With B3LYP-D4/C-PCM, we obtain for the transition state in the aqueous oxidation of the Ge-Ge bond of GeH(GeH3)2-GeH3 (a cluster model of germanium) by peracetic acid (3 further explicit waters, etchant at 1 mol/L, one-step oxidation; at this point: 2 Ge-O bonds form, Ge-Ge breaks, O-O breaks and H transfer) a Ge-Ge distance (bond to the leaving group) of 2.582 Å, a magnitude of the imaginary frequency of 522 cm-1, a Ge-O distance (forming bond) of 2.421 Å and an angle between the forming bond and the bond to the leaving group of 58 degrees.